First-principles data

r2SCAN predicts that Si on the Al site at the Σ11 (113)[11̄0] symmetric tilt grain boundary in L1_2 Al₃Sc (solute replacing Al at 2.5 Å from the GB plane, coverage of 1 atom per 1.11 nm²) (remark: not checked against measurements) has a bulk-to-segregation-site energy difference for the solute, substitutional in bulk Al₃Sc as reference (negative = exothermic segregation) of -0.16 eV.